When a neutral vacancy on the rhodium sublattice (V<sub>Rh</sub>) (site 1 of 3) in Rh<sub>9</sub>Y<sub>2</sub>Ca in No. 12 (36 atoms/cell) is calculated with DFT (r2SCAN), the avg. 1NN radial relaxation around the defect (+ outward, − inward) is -0.055 angstrom and the maximum host-atom displacement is 0.124 angstrom.
When the (1 0 0) facet of PdSeI<sub>2</sub> in No. 2 (film 12.3 angstroms in thickness) is calculated with DFT (LDA), the CBM depth below vacuum is 5.4 eV.
When Fe2P-type Pd<sub>2</sub>Ge is calculated with PET-OMat-S (machine-learned potential), the atomic volume is 15 Å^3/atom.
When Pt<sub>2</sub>TiCu<sub>8</sub> in No. 8 is calculated with DFT (PBEsol), the density of states N(E) averaged over approximately E<sub>F</sub> ± 0.4 eV is 0.450 states/eV per atom and the mixing energy relative to Cu<sub>8</sub>Ti<sub>3</sub> and Cu<sub>8</sub>Pt<sub>3</sub> in the C2/m structure is -46.76 meV/atom.
When a neutral vacancy on the aluminum sublattice (V<sub>Al</sub>) (site 1 of 6) in Al<sub>6</sub>GaScN<sub>8</sub> in No. 6 (32-atom supercell, referenced to the pure elements) is calculated with DFT (PBEsol) (remark: doubtful: the cell, or its vacuum, may be too small for this result), the formation energy is 8.3 eV.
When the (1 0 1) facet of Sn<sub>3</sub>La<sub>4</sub>Sr<sub>2</sub>O<sub>2</sub> in No. 139 (film 4.8 angstroms in thickness) is calculated with DFT (r2SCAN), the CBM depth below vacuum is 2.1 eV.
When GaIn<sub>2</sub>N<sub>3</sub> in No. 115 is calculated with DFT (PBEsol), the calculated electronic gap between occupied and empty levels is 0.000 eV.
We ran PET-MAD-S 1.6 (machine-learned potential) on the (1 0 0) facet of AgRb<sub>2</sub>Cl<sub>7</sub> in No. 12 (film 10.0 angstroms in thickness) and found that its surface formation energy is 0.2 J/m².
When molybdenum substituting for indium (Mo<sub>In</sub>) in thortveitite-type indium disilicate (1-in-6 replacement) is calculated with DFT (PBEsol), the cell spin magnetic moment is 3 μB.
When neutral oxygen in an interstitial position (O<sub>i</sub>) in MgCa<sub>5</sub> in No. 123 (Ca-rich case, periodic cell with 24 atoms) is calculated with DFT (r2SCAN), the formation energy is -5.7 eV.
We ran DFT (PBEsol) on a neutral vacancy on the gold sublattice (V<sub>Au</sub>) (site 4 of 7) in Au<sub>13</sub>Pt<sub>2</sub> in No. 2 (Au-rich case, periodic cell with 30 atoms) and found that its formation energy is 0.8 eV.
We ran DFT (r2SCAN) on Bi<sub>2</sub>In<sub>12</sub>AgCu in No. 139 (remark: doubtful: the cell and its end members may not have kept one structure) and found that its mixing energy relative to AgIn<sub>6</sub>Bi and CuIn<sub>6</sub>Bi in the P4/mmm structure is -2.566 meV/atom.
We ran DFT (PBEsol) on the (0 0 1) facet of NbVO<sub>4</sub> in No. 13 (film 5.0 angstroms in thickness) and found that its net magnetization is 0.3 Bohr magnetons per atom.
We ran DFT (r2SCAN) on AuZrGe<sub>2</sub> in No. 12 and found that its density of states N(E) averaged over approximately E<sub>F</sub> ± 0.4 eV is 0.420 states/eV per atom.
When neutral titanium on the tantalum site (Ti<sub>Ta</sub>) in Al<sub>4</sub>Co<sub>2</sub>TaTi in No. 99 (32 atoms/cell) is calculated with DFT (r2SCAN), the density of states N(E) averaged over approximately E<sub>F</sub> ± 0.4 eV is 0.629 states/eV per atom.
When vanadium substituting for niobium in PdNbSi in No. 62 (dopant: V, 25%) is calculated with optB88-vdW, the density of states N(E) averaged over approximately E<sub>F</sub> ± 0.4 eV is 0.637 states/eV per atom.
When a neutral Ru-on-Hf antisite in Hf2MoRu in P4/mmm (32-atom cell) is calculated with DFT (r2SCAN), the avg. 1NN radial relaxation around the defect (+ outward, − inward) is -0.055 angstrom and the maximum host-atom displacement is 0.107 angstrom.
We ran r2SCAN+SOC on MoTa<sub>5</sub>N<sub>6</sub> in No. 157 and found that its density of states N(E) averaged over approximately E<sub>F</sub> ± 0.4 eV is 0.285 states/eV per atom.
We ran DFT (PBEsol) on neutral hydrogen in an interstitial position (H<sub>i</sub>) in Pt<sub>14</sub>MoV in No. 123 (32 atoms/cell) and found that its density of states N(E) averaged over approximately E<sub>F</sub> ± 0.4 eV is 0.955 states/eV per atom, its spin polarization P close to the Fermi level is 4.98 %, its cell spin magnetic moment is 0.517 μB and its maximum spin magnetic moment on a single atom is 0.362 μB.
We ran MVS on the (1 0 0) facet of Ti<sub>5</sub>Te in No. 65 (film 8.1 angstroms in thickness) and found that its WF is 3.9 eV.
We ran r2SCAN+D3(BJ)-ATM+SOC on boron substituting for arsenic (B<sub>As</sub>) in Sb<sub>2</sub>AsS<sub>2</sub> in No. 12 (1-in-6 replacement) and found that its energy of substitution is 2.1 eV.
When a neutral native phosphorus interstitial (P<sub>i</sub>) in Ni<sub>2</sub>YGeP in No. 107 (25-atom supercell, referenced to the pure elements) is calculated with DFT (PBEsol), the formation energy is 3.2 eV.
When bismuth substituting for tellurium (Bi<sub>Te</sub>) (3-fold site) in AgTe<sub>3</sub>I in No. 53 (1-in-24 replacement) is calculated with WC, the calculated maximum bandgap in the neighbourhood of the Fermi energy is 0.567 eV and the calculated electronic gap between occupied and empty levels is 0.000 eV.
When Bi substituting for Te in TaW3Se7Te in P3m1 (1 in 4) is calculated with hybrid DFT (HSE06), the density of states N(E) averaged over approximately E<sub>F</sub> ± 0.4 eV is 0.147 states/eV per atom.